Calculated properties

In the lab, ScN (Fm-3m) shows a smallest direct gap of 2.1 eV (rock-salt). With SCAN, we obtain for rock-salt ScN (No. 225) a calculated lowest direct bandgap of 1.341 eV.
Calculations on YTaO4 (No. 4) with PBEsol yield an incompressibility of 166 GPa.
Calculations on SiC (No. 187) with GFN1-xTB (tight binding) yield a density of states within about 0.2 eV of the Fermi energy of 0.402 states/eV per atom, a Fermi velocity averaged over the Fermi surface of 5.720 10⁵ m/s and an energy relative to the P3m1 phase of 1356 meV/atom.
Calculations on a sheet of BAs with PBEsol yield an electron affinity (EA) of 4.22 eV.